Calculated properties

Ba<sub>2</sub>MgIrO<sub>6</sub> [Fm-3m], on the lattice of Sr2MgIrO6 / DFT (PBE) / net magnetic moment μ 0.24 Bohr magnetons per atom
HfVN2 [Pmma], Pmm2 order with 67% unlike pairs / DFT (PBE) / net magnetic moment μ 0.17 Bohr magnetons per atom
Mn<sub>2</sub>OSe [I-4m2] / DFT (PBE) (remark: not the ground state) / net magnetic moment μ 1.58 Bohr magnetons per atom
MnCoPd<sub>3</sub>Fe<sub>3</sub> [P-4m2] / r2SCAN meta-GGA / net magnetic moment μ 1.94 Bohr magnetons per atom
FePd [Pm-3m] / r2SCAN meta-GGA (remark: not the ground state) / net magnetic moment μ 1.77 Bohr magnetons per atom; vs lab value: FePd (disordered fcc, Fm-3m): saturation moment per atom 1.5 μB (298 K, atomically disordered)
NaAgCr3O7 [Fmmm] / r2SCAN meta-GGA / net magnetic moment μ 0.50 Bohr magnetons per atom
L12 Pt3Fe [Pm-3m] / DFT-LDA (remark: not the ground state) / net magnetic moment μ 1.01 Bohr magnetons per atom; vs lab value: Pt3Fe (disordered fcc, Fm-3m): saturation moment per atom 1 μB (disordered by cold working, low temperature)
KFeBO3 [P212121] / r2SCAN meta-GGA / net magnetic moment μ 0.00 Bohr magnetons per atom
Mn<sub>2</sub>SSe [P-6m2], -2% uniaxial strain along [1-100] / DFT (PBEsol) / net magnetic moment μ 0.00 Bohr magnetons per atom
1T-VS<sub>2</sub> [P-3m1], on the lattice of VSe2 / MS2 / net magnetic moment μ 0.33 Bohr magnetons per atom
ScTaFe<sub>3</sub>Pt<sub>3</sub> [P-4m2], -1% biaxial strain in the (001) plane / DFT (PBE) / net magnetic moment μ 0.71 Bohr magnetons per atom
CoNiBr<sub>4</sub>, 2D sheet, +2.25% biaxial strain in its plane / WC / net magnetic moment μ 0.83 Bohr magnetons per atom